Calculated properties

r²SCAN's bands fitted to HSE06's (with spin-orbit coupling) run on monoclinic Cd2HgSe3 [Cc] finished: HSE06+SOC band gap of the bands used = 0.81 eV
DFT (r2SCAN) run on tetragonal CeOs2Si2 [I4/mmm] finished: atomic volume = 17 Å3/atom
r²SCAN+rVV10 run on cubic BeTe4Zn3 [P-43m] finished: density = 5.56 g/cm³, energy relative to the most stable decomposition products = 11 meV atom⁻¹, atomization energy per atom = 2.86 eV per atom
r²SCAN+rVV10 run on orthorhombic BiIn2Se4 [Imma] finished: density = 6.14 g/cm³, energy relative to the most stable decomposition products = 87 meV atom⁻¹, atomization energy per atom = 3.17 eV per atom, electronic density of states at the Fermi level N(EF) = 0.24 per eV per atom
r²SCAN+rVV10 run on monoclinic LiS4Ti2(100) surface [C2/m] finished: WF = 3.2 eV
hybrid DFT (HSE06) run on orthorhombic hafnium sulphate [Pnma], temperature: 300 finished: lattice thermal conductivity along the c axis at 300 K (BTE, HSE06) = 1.20 W m-1 K-1
DFT (r2SCAN) run on MgS2O7 [P-1] finished: rigidity modulus = 21 GPa, Young's modulus = 54 GPa
DFT (r2SCAN) run on tetragonal BaNa2S4Sn [I-42m] finished: atomic volume = 27 Å3/atom
r²SCAN, harmonic run on orthorhombic Ca2O4Pt [Cmmm] finished: min ω_opt(Γ) (r2SCAN, < 0 if imaginary) = 121 1/cm, maximum Γ-point phonon frequency ω_max (r²SCAN, no non-analytic term correction) = 544 1/cm, lowest phonon frequency at cell-doubling wave vectors from r2SCAN (negative values denote imaginary modes) = 21 1/cm, largest-magnitude imaginary frequency in the r2SCAN phonon spectrum (shown as negative, 0 if none) = 0 1/cm, maximum phonon frequency (r2SCAN) = 608 1/cm, centre of gravity of the r²SCAN vibrational density of states = 346 1/cm
hybrid DFT (HSE06) run on La4Bi2O9 [P1] finished: atomic volume = 20 Å3/atom
DFT (r2SCAN) run on monoclinic NaPb5Tl5 [Cm] finished: net spin moment = 0.0 μ_B/atom
DFT (r2SCAN) run on CaPrSi3 [Cmcm], (010) surface finished: surface energy γ = 0.6 J/m2